Simulation summary

| crystal | symmetry | system | method | remark | result |
|---|---|---|---|---|---|
| HfO2 | Pca21 | La on Hf's site next to Ta on Hf's site, charge -1, spin 1/2, about C1 symmetry, nucleus: Hf with 7 O at 2.03 to 2.27 Å, 3.43 Å from the atom with the most spin | PBEsol on HSE06 geometries | the electron may be partly the host's own | net unpaired spin inside the atomic Voronoi polyhedron 0.002 electrons |
| hexagonal La2O3 | No. 164 | Y_La-Y_La complex, charge -1, spin 1/2, about C1 symmetry, nucleus: La with 7 O at 2.36 to 2.89 Å, 3.73 Å from the atom with the most spin | HSE06 hybrid DFT | the defect's images may have set the spin's place | net unpaired spin inside the atomic Voronoi polyhedron 0.064 electrons; N_p↑ − N_p↓ in the atom's PAW sphere 0.002 electrons; d-orbital spin population in the atom's PAW sphere 0.029 electrons; f-projected spin magnetization within the atom's PAW sphere 0.008 electrons |
| ordered Hf0.5Zr0.5O2 | No. 7 | Rh_Hf, polar orthorhombic phase, Hf and Zr in alternate (001) planes, charge 0, spin 1/2, about C1 symmetry, nucleus: Hf with 7 O at 2.02 to 2.35 Å, 3.44 Å from the atom with the most spin | DD-PBE0 on HSE06 geometries | - | net unpaired spin inside the atomic Voronoi polyhedron 0.000 electrons |
| diamond cubic Si | Fd-3m | In on Si's site next to Se on Si's site, charge 0, spin 1/2, about C3v symmetry, nucleus: Si with 4 Si at 2.36 Å, 4.49 Å from the atom with the most spin, mean of 3 alike | DD-PBE0 on HSE06 geometries | probably depends on the cell's size | net unpaired spin inside the atomic Voronoi polyhedron 0.001 electrons |
| cubic C | No. 227 | B_C-Sn_C complex, charge 0, spin 1/2, about C3v symmetry, nucleus: C with 4 C at 1.52 to 1.55 Å, 2.21 Å from the atom with the most spin, mean of 3 alike | r2SCAN on HSE06 geometries | - | net unpaired spin inside the atomic Voronoi polyhedron 0.043 electrons |
| diamond-cubic Ge | Fd-3m | C on Ge's site next to S on Ge's site, at the measured lattice, charge +1, spin 1/2, about C3v symmetry, nucleus: Ge with 4 Ge at 2.44 to 2.50 Å, 3.9 Å from the atom with the most spin, mean of 6 alike | DD-PBE0 on HSE06 geometries | - | net unpaired spin inside the atomic Voronoi polyhedron 0.009 electrons |
| tetragonal HfSiO4 | No. 141 | Y_Hf-v_O complex, charge 0, spin 1/2, about Cs symmetry, nucleus: Si with 3 O at 1.61 to 1.62 Å, with the most spin | PBEsol on HSE06 geometries | this charge is never the stable one | net unpaired spin inside the atomic Voronoi polyhedron 0.515 electrons |
| zinc-blende InP | - | Si_P, charge 0, spin 1/2, about Cs symmetry, nucleus: In with 3 P at 2.55 to 2.59 Å and 1 Si at 2.56 Å, 2.56 Å from the atom with the most spin, mean of 2 alike | HSE06 hybrid DFT | sensitive to the k-mesh | net unpaired spin inside the atomic Voronoi polyhedron 0.014 electrons; net s-electron spin within the atom's projector augmented-wave sphere -0.002 electrons; N_p↑ − N_p↓ in the atom's PAW sphere 0.013 electrons; d-orbital spin population in the atom's PAW sphere 0.009 electrons |
| 4H-SiC | - | complex formed by a beryllium atom occupying a silicon lattice site and a vanadium atom occupying a silicon lattice site, 4H polytype, charge -2, spin 1/2, on the hexagonal site of Si and the quasi-cubic site of Si, about Cs symmetry, nucleus: Si with 4 C at 1.85 to 1.89 Å, 3.15 Å from the atom with the most spin, mean of 2 alike | r2SCAN on HSE06 geometries | - | net unpaired spin inside the atomic Voronoi polyhedron 0.008 electrons |
| rutile TiO2 | No. 136 | Tc_Ti, charge 0, spin 3/2, about D2h symmetry, nucleus: Ti with 6 O at 1.93 to 2.00 Å, 3.57 Å from the atom with the most spin, mean of 4 alike | DD-PBE0 on HSE06 geometries | - | net unpaired spin inside the atomic Voronoi polyhedron 0.017 electrons |
| alpha-quartz SiO2 | No. 154 | S_O-O_i complex, charge -1, spin 1/2, about C1 symmetry, nucleus: Si with 4 O at 1.59 to 1.64 Å, 2.89 Å from the atom with the most spin | DD-PBE0 on HSE06 geometries | this charge is never the stable one | net unpaired spin inside the atomic Voronoi polyhedron -0.005 electrons |
| zinc-blende GaAs | F-43m | B on Ga's site next to a vacancy of Ga, charge 0, spin 3/2, about Cs symmetry, nucleus: Ga with 4 As at 2.44 to 2.49 Å, 2.49 Å from the atom with the most spin, mean of 2 alike | HSE06 hybrid DFT | the ground state is unsure | net unpaired spin inside the atomic Voronoi polyhedron 0.015 electrons; net s-electron spin within the atom's projector augmented-wave sphere -0.003 electrons; N_p↑ − N_p↓ in the atom's PAW sphere 0.004 electrons; d-orbital spin population in the atom's PAW sphere 0.009 electrons |
| 3C-GaP | - | Mg_Ga-v_P complex, charge -1, spin 1/2, about Cs symmetry, nucleus: P with 4 Ga at 2.35 to 2.38 Å, 5.85 Å from the atom with the most spin, mean of 2 alike | DD-PBE0 on HSE06 geometries | - | net unpaired spin inside the atomic Voronoi polyhedron 0.034 electrons |
| wurtzite AlN | P63mc | Sc on Al's site next to Zr on Al's site, charge -1, spin 1, about Cs symmetry, nucleus: Sc with 4 N at 2.07 to 2.13 Å, part of the defect, 2.79 Å from the atom with the most spin | HSE06 hybrid DFT | - | net unpaired spin inside the atomic Voronoi polyhedron 0.453 electrons; net s-electron spin within the atom's projector augmented-wave sphere 0.007 electrons; N_p↑ − N_p↓ in the atom's PAW sphere 0.033 electrons; d-orbital spin population in the atom's PAW sphere 0.338 electrons |
| beta-Si3N4 | - | Rh_Si, charge 0, spin 1/2, about Cs symmetry, nucleus: Si with 4 N at 1.71 to 1.72 Å, 3.11 Å from the atom with the most spin | r2SCAN on HSE06 geometries | - | net unpaired spin inside the atomic Voronoi polyhedron 0.006 electrons |
| monoclinic InGaZnO4 | No. 10 | Li_Zn-Zn_Ga complex, Ga and Zn ordered in rows, charge +1, spin 3/2, about C1 symmetry, nucleus: Zn with 5 O at 1.94 to 2.20 Å, part of the defect, 5.18 Å from the atom with the most spin | HSE06 hybrid DFT | - | net unpaired spin inside the atomic Voronoi polyhedron -0.004 electrons; net s-electron spin within the atom's projector augmented-wave sphere -0.007 electrons; N_p↑ − N_p↓ in the atom's PAW sphere -0.010 electrons; d-orbital spin population in the atom's PAW sphere 0.012 electrons |
| monoclinic ZrO2 | - | La_Zr-H_i complex, charge +1, spin 1/2, about C1 symmetry, nucleus: La with 7 O at 2.29 to 2.45 Å and 1 H at 2.86 Å, part of the defect, 2.35 Å from the atom with the most spin | HSE06 hybrid DFT | a lower, rearranged state exists | net unpaired spin inside the atomic Voronoi polyhedron 0.024 electrons; net s-electron spin within the atom's projector augmented-wave sphere 0.003 electrons; N_p↑ − N_p↓ in the atom's PAW sphere 0.015 electrons; d-orbital spin population in the atom's PAW sphere 0.004 electrons; f-projected spin magnetization within the atom's PAW sphere 0.003 electrons |
| beta-Ga2O3 | No. 12 | Be_Ga-Cl_O complex, charge +1, spin 1/2, on the Ga site with 4 O at a mean 1.84 Å and the O site with 3 Ga at a mean 1.91 Å, about C1 symmetry, nucleus: Ga with 6 O at 1.91 to 2.10 Å, 2.1 Å from the atom with the most spin | DD-PBE0 on HSE06 geometries | - | net unpaired spin inside the atomic Voronoi polyhedron -0.005 electrons |
| rutile SnO2 | - | Zn_Sn-Zn_Sn complex, charge -3, spin 1/2, about Cs symmetry, nucleus: Sn with 6 O at 2.05 to 2.07 Å, 4.81 Å from the atom with the most spin, mean of 2 alike | DD-PBE0 on HSE06 geometries | - | net unpaired spin inside the atomic Voronoi polyhedron 0.000 electrons |
| α-GaN | - | Fe_Ga-Sc_Ga complex, charge 0, spin 5/2, about C1 symmetry, nucleus: Fe with 4 N at 1.94 to 1.97 Å, part of the defect and with the most spin | HSE06 hybrid DFT | - | net unpaired spin inside the atomic Voronoi polyhedron 4.119 electrons; net s-electron spin within the atom's projector augmented-wave sphere 0.017 electrons; N_p↑ − N_p↓ in the atom's PAW sphere 0.091 electrons; d-orbital spin population in the atom's PAW sphere 3.920 electrons |
| orthorhombic Si2N2O | No. 36 | Mn_Si, charge +1, spin 1, about C1 symmetry, nucleus: Si with 1 O at 1.61 Å and 3 N at 1.71 to 1.76 Å, 3.12 Å from the atom with the most spin | DD-PBE0 on HSE06 geometries | - | net unpaired spin inside the atomic Voronoi polyhedron 0.008 electrons |